According to r2SCAN, Ag₅Pd₃Al (Imm2, #44) (under biaxial strain of +2.4% in the (010) plane) has an a of 3.973 Å, a cell length b of 8.523 Å, a c of 8.750 Å, a ρ of 9.927 g/cm3, a nearest-neighbor distance averaged over all atoms of 2.751 Å and a shortest Al nearest-neighbour distance of 2.674 Å.

At the PET-OMat-S (machine-learned potential) level, TaMnPt₆ (P4/mmm, #123) shows an elastic stiffness constant C44 of 127.6 GPa, a Hill-averaged Poisson ratio of 0.315, a polycrystalline longitudinal sound velocity of 4.340 km s⁻¹, an aggregate shear-wave velocity VS of 2.257 km s⁻¹ and a θD from elastic constants of 300.9 K.

According to PBEsol, AgTeS₂ (Pmn2₁, #31) (under biaxial strain of +1% in the (010) plane) (remark: doubtful: the average over energy may be far from the value at the Fermi level itself, and can even change the other way) has a density of states N(E) averaged over approximately EF ± 0.2 eV of 0.241 states/eV per atom.

According to r²SCAN+D3(BJ), HfTaSnSe6 (Cm) (at 4.5 GPa) has an a of 13.28 Å, a cell length b of 3.610 Å, a c of 8.632 Å, a ρ of 7.828 g/cm3, a nearest-neighbor distance averaged over all atoms of 2.600 Å and a shortest Ta nearest-neighbour distance of 2.547 Å.

At the HSE06 level, CaPdAu (Imma, #74) shows a density of states N(E) averaged over approximately EF ± 0.2 eV of 0.238 states/eV per atom.

According to RS-DDH, RbAgC₂N₂ (R3̄m, #166) has a photon energy at which the absorption coefficient reaches 10 μm⁻¹ of 7.144 eV, an optical reflectivity at a wavelength of 589 nm of 3.578 %, a refractive index at a wavelength of 589 nm of 1.467, a k at 589 nm of 0.000, a refractive index at a wavelength of 193 nm of 1.674 and a k at 193 nm of 0.000.

At the vdW-DF3-opt2 level, Mo₂Co₃Al (Cmmm, #65) shows a density of states N(E) averaged over approximately EF ± 0.2 eV of 0.783 states/eV per atom.

According to HSE06, Si₂H₂Cl₄ (P2₁/c, #14) (uniaxial strain ε = +1.5% along [001]) (remark: doubtful) has a harmonic average of the effective mass of holes over crystal directions of 7.580 m_0.